Calculated properties

ordered Hf0.5Zr0.5O2 in Cmmm, Sc incorporated on the Zr sublattice | r²SCAN with HSE06 band edges (remark: this method missed its lab check) | highest stable charge 1 e | lowest stable charge -1 e
m-HfO2(-111), clean surface, etch step *HfCl + HCl(g) → *HfCl-Cl + H (on 1 O), where Cl is shared with Hf (HCl splitting its H-Cl bond; once the site has reacted with 1 HCl), 1.31 nm² surface cell | rev-vdW-DF2//r²SCAN+rVV10 (remark: not checked against measurements; other bonds change too; the product isn't quite the equation's) | reaction energy (from the separated reactants to the product) -0.81 eV
4H-silicon carbide in P63mc, Hg incorporated on the Si sublattice, 4H polytype, charge 0, spin 1, on the hexagonal site of Si, about Cs symmetry, nucleus: C with 3 Si at 1.84 to 1.86 Å and 1 Hg at 2.19 Å, 3.54 Å from the atom with the most spin, mean of 2 alike | r²SCAN on HSE06 geometries (remark: in a test radical the isotropic part was over 25% off the all-electron value) | isotropic ¹³C hyperfine coupling a 27.9 MHz | axial ¹³C hyperfine coupling b (A∥ = a + 2b) 16.9 MHz
near-interface V_O–N defect in the o-HfO2(100)/a-SiO2 stack, d = 0.3 Å from interface 1, in the o-HfO2 region | DFT-HSE06 (remark: one site in one model; not checked against measurements) | passivation reaction energy (negative if exothermic) exchanging atoms with N2 molecules (Fermi level at mid-gap of orthorhombic HfO2) 0.49 eV | passivation reaction energy (negative if exothermic) from NH3, releasing 3/2 H2 (Fermi level at mid-gap of orthorhombic HfO2) 1.60 eV
YAG (YAG), vanadium incorporated on the Al sublattice, at the 16a Wyckoff position with 6 O nearest neighbours, average distance 1.92 Å | DD-RSH-CAM (remark: this method missed its lab check on levels) | emission width at 300 K (electron capture at charge +1) 0.79 eV
TaN in P-6m2, dissolved Sb, rich limits set by the pure elements or spontaneous vacancies, ignoring other compounds | PBEsol on r²SCAN geometries (remark: the same calculation in r2SCAN missed its lab check) | equilibrium activation energy of diffusion by Ta vacancies, from its most stable site (Ta-rich) 7.00 eV | equilibrium activation energy of diffusion by Ta vacancies, from its most stable site (N-rich) 4.33 eV
fluorinated anatase TiO2 (001) with terminal F at 4.7 atoms per nm², etch step *TiF + HCl(g) → *TiF-Cl + H (on 1 O) (HCl splitting its H-Cl bond), 1.28 nm² surface cell | ωB97M-V//r²SCAN+rVV10 (remark: not checked against measurements) | adsorption energy before reaction (negative if bound) -0.36 eV | reaction energy (from the separated reactants to the product) -0.73 eV
AlI3* → AlI2* + I* on Cl-precovered Al/Rh-terminated RhAl(110) (5.9 Cl/nm²), surface cell area 1.01 nm² | rev-vdW-DF2 (remark: the saddle has no imaginary mode on a rigid slab) | Al-I distance in the transition state (breaking bond) 3.55 Å | net Bader charge on the adsorbate in the transition state 0.59 e | zero-point correction to the forward barrier -0.01 eV
O vacancy near the amorphous La2O3/amorphous HfO2 interface, a-La2O3 side, 0.5 Å from interface 1, local coordination 1 Hf + 3 La | DFT-HSE06 (remark: one site in one model; the glass itself may hold the carrier; this method missed its lab check; includes rebonding) | vertical level above valence band of amorphous La2O3 (charge 0 to -1) 4.98 eV | relaxation energy after the vertical transition (charge 0 to -1) 0.69 eV | vertical level above valence band of amorphous La2O3 (charge -1 to 0) 3.50 eV | relaxation energy after the vertical transition (charge -1 to 0) 0.79 eV | mass-weighted displacement ΔQ between the charge states (0/-1) 13.5 amu^½ Å
wurtzite aluminum nitride in P63mc, Sc-Zr pair (Sc_{Al}–Zr_{Al}), charge 0, spin 1/2, about C1 symmetry, nucleus: Zr with 4 N at 2.04 to 2.12 Å, part of the defect and with the most spin | r²SCAN on HSE06 geometries (remark: hardly checked against measurements for such a metal; much of the isotropic part may be the PAW potential's error; the isotropic part is numerically unsure by about 3 MHz; the orbital term is left out, and may be large; the isotropic part lacks core polarization; in a test radical the isotropic part was over 25% off the all-electron value) | isotropic ⁹¹Zr hyperfine coupling a -54.2 MHz
N on O's site near the interface of amorphous Al2O3 on amorphous InGaZn4O7, 0.3 Å into the amorphous Al2O3 from interface 1, at a site bonded to 1 Al + 1 Ga + 2 Zn | DFT-HSE06 (remark: one site in one model; includes a wider rearrangement of the stack; not converged with the cell's size; this method missed its lab check; includes rebonding) | vertical level above valence band of amorphous InGaZn4O7 (charge +2 to +1) 2.76 eV | relaxation energy after the vertical transition (charge +2 to +1) 1.51 eV | mass-weighted displacement ΔQ between the charge states (+2/+1) 14.4 amu^½ Å
amorphous In-Ga-Zn oxide (In:Ga:Zn = 3:1:1), Zn atom (bonded to 4 O at 1.84 to 2.01 Å), defect-free, quenched sample 8 | HSE06 on r²SCAN geometries (remark: such values missed their lab check; a learned potential made the glass; the sign means little, as η is near 1) | quadrupole coupling C_Q of ⁶⁷Zn 20.8 MHz